First-principles data

Cd$_3$S$_2$Se (No. 156), neutral missing Cd atom (V$_\text{Cd}$) (next to 3 S and 1 Se), 24-atom cell by PBE (remark: doubtful: the moment doesn't fit the electron count, so bands are partly filled on this k-mesh) -> net spin magnetic moment per cell 0.953 μB, maximum site-projected spin moment 0.190 μB
TiSiC$_2$ (No. 156), Al substituting for Si (Al$_\text{Si}$) (site 1 of 2), 1 in 8 by WC (remark: doubtful) -> net spin magnetic moment per cell 0.431 μB, maximum site-projected spin moment 0.048 μB
PbBr2, Sb substituting for Pb in a sheet, 25% Sb by r2SCAN -> net spin magnetic moment per cell 1 μB, maximum site-projected spin moment 0.349 μB
cubic AlN (No. 216), neutral missing N atom (V$_\text{N}$), 54-atom cell by LDA (remark: doubtful: the moment doesn't fit the electron count, so bands are partly filled on this k-mesh) -> net spin magnetic moment per cell 0.690 μB, maximum site-projected spin moment 0.067 μB
ordered Ge$_{1.5}$Si$_{1.5}$N$_4$ (No. 174), O substituting for N (O$_\text{N}$) (next to 3 Si), 1 in 16 by LDA (remark: doubtful) -> net spin magnetic moment per cell 0.002 μB, maximum site-projected spin moment 0.000 μB
Ge$_6$Si (No. 12), neutral missing Ge atom (V$_\text{Ge}$) (site 5 of 6), 42-atom cell by r2SCAN (remark: doubtful: the moment doesn't fit the electron count, so bands are partly filled on this k-mesh) -> net spin magnetic moment per cell 0.646 μB, maximum site-projected spin moment 0.087 μB
ordered Hf$_{0.5}$Ti$_{0.5}$O$_2$ (No. 31), neutral missing Hf atom (V$_\text{Hf}$), 24-atom cell by PBE -> net spin magnetic moment per cell 4 μB, maximum site-projected spin moment 0.819 μB
Pb2SSe (R-3m), P substituting for S, 25% P by MS2 (remark: doubtful) -> net spin magnetic moment per cell 0.282 μB, maximum site-projected spin moment 0.037 μB
NbPb$_2$AlO$_6$ (No. 25), N substituting for O (N$_\text{O}$) (site 4 of 5), 8.33% N by rSCAN -> net spin magnetic moment per cell 1 μB, maximum site-projected spin moment 0.517 μB
AlScInN3 (P3m1), neutral Al vacancy, 24-atom cell by AM05 (remark: doubtful: the moment doesn't fit the electron count, so bands are partly filled on this k-mesh) -> net spin magnetic moment per cell 1.279 μB, maximum site-projected spin moment 0.338 μB
EuB6 (Pm-3m), neutral B vacancy, 28-atom cell by PBEsol -> net spin magnetic moment per cell 26.51 μB, maximum site-projected spin moment 6.596 μB
ordered Ge$_{0.5}$Si$_{2.5}$N$_4$ (No. 82), neutral missing N atom (V$_\text{N}$) (next to 1 Ge and 2 Si), 28-atom cell by PBEsol -> net spin magnetic moment per cell 0.999 μB, maximum site-projected spin moment 0.160 μB
β-NaFeO2-type MgSiN$_2$, B substituting for Si (B$_\text{Si}$), 25% B by rSCAN -> net spin magnetic moment per cell 1 μB, maximum site-projected spin moment 0.210 μB
MgO (No. 139), N substituting for O (N$_\text{O}$), under +0.8% of biaxial strain in the (001) plane, 1 in 27 by r²SCAN+D3(BJ)-ATM -> net spin magnetic moment per cell 1 μB, maximum site-projected spin moment 0.581 μB
monoclinic CsH$_2$PO$_4$ (No. 11), neutral interstitial O (O$_\text{i}$), 32-atom cell by mBJ -> net spin magnetic moment per cell 2 μB
MnCaO$_3$ (No. 62), N substituting for O (N$_\text{O}$) (5-fold site), 8.33% N by optB88-vdW (remark: not the ground state) -> net spin magnetic moment per cell 11 μB, maximum site-projected spin moment 2.686 μB
SbBN$_2$ (No. 164), S substituting for N (S$_\text{N}$) (next to 3 B), 1 in 16 by PW91 -> net spin magnetic moment per cell 0.959 μB, maximum site-projected spin moment 0.206 μB
BNbO$_4$ (No. 141), W substituting for Nb (W$_\text{Nb}$), 1 in 6 by r2SCAN -> net spin magnetic moment per cell 1 μB, maximum site-projected spin moment 0.754 μB
alpha-Si$_3$N$_4$, neutral missing N atom (V$_\text{N}$) (site 2 of 4), 28-atom cell by PBE -> net spin magnetic moment per cell 1 μB, maximum site-projected spin moment 0.050 μB
ordered GaTe$_{0.5}$Se$_{0.25}$S$_{0.25}$ (No. 156), P substituting for S (P$_\text{S}$), 1 in 4 by PBE+D3(BJ) (remark: doubtful) -> net spin magnetic moment per cell 0.212 μB, maximum site-projected spin moment 0.026 μB
L21 AlFe$_2$Nb, neutral Nb-on-Al antisite defect (Nb$_\text{Al}$), 32-atom cell by optB86b-vdW (remark: doubtful) -> net spin magnetic moment per cell 0.089 μB
Sn$_3$ZrS$_4$Se$_4$ (No. 156), Cl substituting for S (Cl$_\text{S}$) (site 1 of 4), 1 in 12 by PBE+D3(BJ) (remark: doubtful) -> net spin magnetic moment per cell 0.288 μB, maximum site-projected spin moment 0.019 μB
sodalite-type Al$_6$Ca$_4$O$_{13}$, N substituting for O (N$_\text{O}$) (3-fold site), 7.69% N by PBE -> net spin magnetic moment per cell 0.999 μB, maximum site-projected spin moment 0.541 μB
stishovite (SiO$_2$), N substituting for O (N$_\text{O}$), 12.5% N by PBE -> net spin magnetic moment per cell 1 μB